Simulation summary

| formula | symmetry | system | method | remark | ΔE_sub [eV] |
|---|---|---|---|---|---|
| monoclinic Al3CuPt4 | C2/m, no. 12 | gallium atom occupying an aluminum lattice site (next to 4 Al and 8 Pt), 1 in 12 | HSE | - | 0.96 |
| monoclinic Al6Ag6Ca | C2/m, no. 12 | indium atom occupying a silver lattice site (site 3 of 3), 1 in 12 | SevenNet-l3i5 (machine-learned potential) | - | 0.62 |
| triclinic Al3In2PAs4 | P1, no. 1 | silicon atom occupying a phosphorus lattice site, 1 in 4 | DFT-LDA | doubtful: it includes the strain energy of another functional's geometry | 2.09 |
| tetragonal CuPdPtCo | P4mm, no. 99 | lithium atom occupying a copper lattice site, 1 in 8 | r2SCAN+rVV10 | doubtful: it includes the strain energy of another functional's geometry | -0.58 |
| triclinic W2Nb2Se5Te3 | P1, no. 1 | bismuth atom occupying a tellurium lattice site (site 3 of 3), 1 in 6 | rev-vdW-DF2 | - | 0.87 |
| triclinic BiMnAsO5 | P-1, no. 2 | chromium atom occupying a manganese lattice site, 1 in 4 | GGA-PBEsol | doubtful: it includes the strain energy of another functional's geometry | 0.30 |
| alpha-Cr2Ti | - | antimony atom occupying a titanium lattice site, 1 in 8 | r²SCAN | - | 0.50 |
| tetragonal GaNi2Sc3 | P4/mmm, no. 123 | copper atom occupying a nickel lattice site, 1 in 8 | DFT-LDA | doubtful: it includes the strain energy of another functional's geometry | 0.42 |
| tetragonal Hf2Ge | I4/mcm, no. 140 | aluminum atom occupying a germanium lattice site, 1 in 8 | r2SCAN+SOC | doubtful: it includes the strain energy of another functional's geometry | 0.98 |
| cubic Mn2W | Fd-3m, no. 227 | chromium atom occupying a manganese lattice site, 1 in 16 | r2SCAN+rVV10 | - | 0.13 |
| orthorhombic GaNi5Ir2 | Fmmm, no. 69 | zinc atom occupying a gallium lattice site, 1 in 4 | PET-MAD-S 1.6 (machine-learned potential) | - | 0.31 |
| cubic V3P | Pm-3n, no. 223 | chlorine atom occupying a phosphorus lattice site, 1 in 8 | PET-MAD-S 1.6 (machine-learned potential) | - | 4.06 |
| monoclinic Zn2Si3O8 | C2/m, no. 12 | gallium atom occupying a zinc lattice site, 1 in 6 | PET-OMat-S (machine-learned potential) | - | 0.74 |
| triclinic TiZrTe3 | P-1, no. 2 | selenium atom occupying a tellurium lattice site (4-fold site), 1 in 18 | AM05 | doubtful: it includes the strain energy of another functional's geometry | -0.74 |
| orthorhombic SnRu2La5 | Fmmm, no. 69 | yttrium atom occupying a lanthanum lattice site (4-fold site), 1 in 20 | optB88-vdW | doubtful: it includes the strain energy of another functional's geometry | -0.28 |
| chalcopyrite CdGeP2 | I-42d | Sc substituting for Cd, 1 in 8 | DFT-LDA | doubtful: it includes the strain energy of another functional's geometry | -0.76 |
| orthorhombic Al3Ga4P7 | Imm2, no. 44 | germanium atom occupying a gallium lattice site (site 1 of 2), 1 in 8 | r2SCAN+D3(BJ)-ATM | - | 1.86 |
| rhombohedral HfTeH2 | R3m, no. 160 | arsenic atom occupying a tellurium lattice site, 1 in 16 | rMS-RPBEl | doubtful: it includes the strain energy of another functional's geometry | 0.68 |
| cubic Ni2SiO4 (dinickel orthosilicate) | Fd-3m, no. 227 | selenium atom occupying a nickel lattice site, 1 in 8 | r2SCAN+rVV10 | - | 5.59 |
| tetragonal zircon BiVO4 | I41/amd | Cd substituting for Bi, 1 in 6 | GGA-PBEsol | - | 2.61 |
| trigonal SnGe8Si3 | P3m1, no. 156 | phosphorus atom occupying a germanium lattice site (site 1 of 8), 1 in 32 | WC | doubtful: it includes the strain energy of another functional's geometry | 0.29 |
| tetragonal W3NbSi8 | P4/mmm, no. 123 | arsenic atom occupying a silicon lattice site (site 4 of 4), 1 in 32 | HSE | doubtful: it includes the strain energy of another functional's geometry | 0.18 |
| tetragonal Li8N2Te | I41md, no. 109 | phosphorus atom occupying a tellurium lattice site, 1 in 4 | PET-OMat-S+D3(BJ) (machine-learned potential) | - | 1.16 |
| trigonal PdCa2 | P31m, no. 157 | silver atom occupying a palladium lattice site (site 2 of 2), 1 in 9 | r2SCAN-L | doubtful: it includes the strain energy of another functional's geometry | 0.86 |
| Ga4PAs3 | Cm | C substituting for As (site 6 of 6), 1 in 12 | PET-MAD-S 1.6+D3(BJ) (machine-learned potential) | - | 2.41 |
| molybdenite (moly disulfide) | P63/mmc, no. 194 | gallium atom occupying a molybdenum lattice site, 1 in 8 | rVV10 | - | 4.49 |
| tetragonal ZnCuY2As2O2 | P-4m2, no. 115 | aluminum atom occupying a zinc lattice site, 1 in 4 | vdW-DF2 | doubtful: it includes the strain energy of another functional's geometry | -0.92 |
| orthorhombic AlIn3As2Sb2 | Amm2, no. 38 | germanium atom occupying an indium lattice site (site 2 of 2), 1 in 12 | DFT-LDA | doubtful: it includes the strain energy of another functional's geometry | 0.79 |
| Ta4MoS3Se7 | Cm | N substituting for S (site 1 of 3), 1 in 9 | MS1 | doubtful: it includes the strain energy of another functional's geometry | 1.40 |
| α-cristobalite germanium(IV) oxide | P41212, no. 92 | cobalt atom occupying a germanium lattice site, 1 in 8 | HSE | - | 3.28 |
| Fe5Co | P4/mmm | Ni substituting for Co, 1 in 4 | r²SCAN | doubtful: it includes the strain energy of another functional's geometry | 0.22 |
| Cu3AsS4 | P-43m | Te substituting for S, 1 in 16 | r2SCAN-L | doubtful: it includes the strain energy of another functional's geometry | 0.73 |